{"compound": "La3Pd4Zn4", "space_group": "C2/m", "system": "Ga substituting for Zn, 1 in 12", "method": "PET-OMat-S (machine-learned potential)", "substitution energy E_sub [eV]": -0.4}
{"compound": "wurtzite InSb", "space_group": "P63mc", "system": "Pd substituting for In, 25% Pd", "method": "DFT (LDA)", "calculated occupied-unoccupied gap [eV]": 0.000}
{"compound": "Ta4NbW", "space_group": "P4/mmm, no. 123", "system": "(110) slab, 9.2 Å film", "method": "DFT-PBEsol", "remark": "doubtful", "near-Fermi-level density of states (DOS, window half-width ≈ 0.2 eV) [states/eV per atom]": 1.075}
{"compound": "LiBC", "space_group": "P63/mmc", "system": "Ge substituting for B, 1 in 18", "method": "DFT (r2SCAN)", "substitution energy E_sub [eV]": 4.3}
{"compound": "Y4ScAu5", "space_group": "P4/mmm, no. 123", "method": "DFT (r2SCAN)", "near-Fermi-level density of states (DOS, window half-width ≈ 0.2 eV) [states/eV per atom]": 0.556}
{"compound": "Ti4InSiC2", "space_group": "P-6m2", "system": "(11-20) surface, 7.7 Å film", "method": "DFT (r2SCAN)", "surface formation energy [J/m^2]": 2.4}
{"compound": "NiRhAl4", "space_group": "P4/mmm", "method": "DFT (r2SCAN)", "near-Fermi-level density of states (DOS, window half-width ≈ 0.4 eV) [states/eV per atom]": 0.438, "G_VRH [GPa]": 47.53, "Hill-averaged Young's modulus [GPa]": 126.9, "energy relative to the composition-weighted average of RhAl2 and NiAl2 in their Fm-3m forms [meV/atom]": 6.505, "Poisson's ratio (Hill)": 0.335, "longitudinal wave velocity of the polycrystalline aggregate [km/s]": 6.348}
{"compound": "Ti4AuAsN2", "space_group": "P-6m2, no. 187", "method": "DFT (r2SCAN)", "a-axis lattice constant [Å]": 3.103, "unit cell dimension c [Å]": 12.56}